Computed values

formula, space group, case, functional, remark, result
Ti2Nb3Ru5, -, "(100) thin film, about 13 Å thick ({211} on the underlying cubic axes)", r²SCAN, -, density of states within about 0.2 eV of the Fermi level 0.674 states/eV per atom
MgRuRhSi, F-43m, "(110) surface, 12.6 Å film", GGA-PBEsol, doubtful, density of states within about 0.2 eV of the Fermi level 0.590 states/eV per atom
AuAg2S2, "I4/mmm, tetragonal", -, r2SCAN+SOC, -, density of states within about 0.2 eV of the Fermi level 0.208 states/eV per atom
K2IrO4, C2/m, -, GGA-PBEsol, -, density of states within about 0.2 eV of the Fermi level 0.560 states/eV per atom; spin polarisation near the Fermi level 91.40 %; shear modulus (Hill average) 32.76 GPa; Young's modulus (Hill average) 83.52 GPa; largest spin moment on one atom 0.365 μB; Poisson's ratio (Hill average) 0.275
Ti4InC2P, "P-6m2, hexagonal", "(11-20) face, 4.7 Å film", LDA, -, density of states within about 0.2 eV of the Fermi level 0.716 states/eV per atom
AgAl3, "P4/nmm, tetragonal", "(110) face, 10.2 Å film", mBEEF, -, density of states within about 0.2 eV of the Fermi level 0.421 states/eV per atom
Ru2CuAl3, P4/nmm, "(100) surface, 6.3 Å film", r²SCAN, -, density of states within about 0.2 eV of the Fermi level 0.464 states/eV per atom
Nb5C2, "C2/c, monoclinic", "(110) face, 10.0 Å film", r²SCAN, -, density of states within about 0.2 eV of the Fermi level 0.545 states/eV per atom
Fe5WSi4, -, "(110) thin film, about 8 Å thick (on the ordered crystal's own axes)", HSE, -, density of states within about 0.2 eV of the Fermi level 0.296 states/eV per atom
Pt2AgZn2, "P4/mbm, tetragonal", -, SCAN+rVV10, -, density of states within about 0.2 eV of the Fermi level 0.245 states/eV per atom
Lu2Au2Sn, "P42/mnm, tetragonal", "(100) face, 11.6 Å film", GGA-PBEsol, -, density of states within about 0.2 eV of the Fermi level 0.580 states/eV per atom
Sc4Ir2Rh, "R-3m, rhombohedral", "(0001) face, 21.9 Å film", r²SCAN, -, density of states within about 0.2 eV of the Fermi level 0.544 states/eV per atom
ScCuIn, P63/mmc, "(11-20) surface, 6.7 Å film", GGA-PBEsol, doubtful, density of states within about 0.2 eV of the Fermi level 0.941 states/eV per atom
Mg4ScZn5, "P4/mmm, tetragonal", -, MS-PBEl, doubtful, density of states within about 0.2 eV of the Fermi level 0.386 states/eV per atom
MgAu6Zn5, "Immm, orthorhombic", "(001) face, 6.6 Å film", HSE, -, density of states within about 0.2 eV of the Fermi level 0.340 states/eV per atom
WTiSi2, Pmn21, "(100) surface, 7.9 Å film", rev-vdW-DF2, -, density of states within about 0.2 eV of the Fermi level 0.760 states/eV per atom